amorphous InGaZnO4 of low density (5.53 g/cm³), Ga atom (bonded to 4 O; 3.09 Å from the defect) at interstitial H (charge -1; as a hydroxyl; nearest metals Ga at 2.3 Å, Ga at 2.4 Å, Ga at 3.0 Å, Ga at 3.0 Å and Ga at 3.1 Å)
functional: r2SCAN
remark: such values missed their lab check; a learned potential made the glass; metals trap two of the electrons, and in HSE06 such forms are almost never as stable as charge +1; includes a lasting rearrangement of the glass
⁷¹Ga C_Q: 16.9 MHz
quadrupolar asymmetry parameter ηQ: 0.81